Computed values

When tetragonal InGaP2(100) [zincblende (110)] on zircon-type TaBO4(100) is calculated with r2SCAN+rVV10, the interfacial work of separation is 1.17 J m⁻², the minimum interfacial distance is 2.15 angstrom and the interface dipole (ID) is -0.43 eV.
We ran r2SCAN+rVV10 on P-4m2 CdZnTe2(100) [zincblende (110)] on P-4m2 InGaSb2(100) [zincblende (110)] (remark: not checked against measurements) and found that its VBM of CdZnTe2 relative to InGaSb2 is -0.66 eV and its CBM of CdZnTe2 relative to InGaSb2 is 0.60 eV.
We ran r2SCAN with HSE06 band edges on AlSb(001) contacted by Hf2Ni (remark: this method failed its lab check) and found that its Ec − EF at the interface is 1.05 eV and its EF − Ev at the interface is 0.52 eV.
We ran r2SCAN+rVV10 with HSE06 band edges on olivine-type Ca2GeO4(101) grown on zircon-type ZrSiO4(100) and found that its VBM of Ca2GeO4 relative to ZrSiO4 is 0.47 eV and its CBM of Ca2GeO4 relative to ZrSiO4 is -0.57 eV.
When cubic ScPt(111) on cubic RuS2(100) is calculated with r2SCAN+rVV10 (remark: this method failed a lab check: work of separation), the interfacial work of separation is 2.56 J m⁻².
We ran r2SCAN+rVV10 with HSE06 band edges on cubic InAs(110) grown on post-perovskite CaPtO3(110) and found that its VBM of InAs relative to CaPtO3 is -0.06 eV and its CBM of InAs relative to CaPtO3 is -2.88 eV.
We ran r2SCAN+rVV10 on tetragonal MoSi2(001) on cubic SrSe(100) (remark: this method failed a lab check: work of separation) and found that its interfacial work of separation is 0.77 J m⁻².
When cubic ScB12(110) on tetragonal Mo3B2(110) is calculated with r2SCAN+rVV10, the interfacial work of separation is 5.09 J m⁻², the minimum interfacial distance is 2.19 angstrom and the work function of ScB12 minus that of Mo3B2 is -0.05 eV.
We ran r2SCAN+rVV10 on tetragonal TiAl3(112) on λ-LaBO3(100) and found that its minimum interfacial distance is 1.95 angstrom and its interface dipole (ID) is 1.56 eV.
When AlN(10-10) contacted by NiP is calculated with r2SCAN with HSE06 band edges (remark: this method failed its lab check), the Ec − EF at the interface is 2.34 eV and the EF − Ev at the interface is 3.27 eV.
When Fm-3m SrO(100) on Pbcn MgNb2O6(110) is calculated with r2SCAN+rVV10 with HSE06 band edges, the VBM of SrO relative to MgNb2O6 is 1.57 eV and the CBM of SrO relative to MgNb2O6 is 1.16 eV.
We ran r2SCAN+rVV10 with HSE06 band edges on monolayer WSe2 on Ti3C2Cl2 (remark: this method failed a lab check: a barrier's change between two contacts, against spectra) and found that its Ec − EF at the interface is 1.111 eV and its EF − Ev at the interface is 0.638 eV.
When rhombohedral Al2O3(01-12) on monoclinic MnPS3(001) is calculated with r2SCAN+rVV10, the interfacial work of separation is 0.33 J m⁻², the minimum interfacial distance is 2.97 angstrom and the interface dipole (ID) is 0.23 eV.
We ran r²SCAN on GaN covered by a-Ga0.7Y0.3O1.5 (remark: a learned potential made the glass) and found that its insulator density is 4.977 g/cc and its optical permittivity of the dielectric is 3.458.
When GaN covered by a-Hf0.6Ho0.4O1.8 is calculated with r2SCAN with hybrid band edges (remark: a learned potential made the glass; 4f levels left out), the hole tunneling barrier is 1.151 eV.
We ran r2SCAN+rVV10 on bilayer VF4 and found that its work of adhesion is 0.246 J m⁻², its ks is 38.2 GPa/nm and its vertical distance between the layers' facing surface atoms is 1.415 angstrom.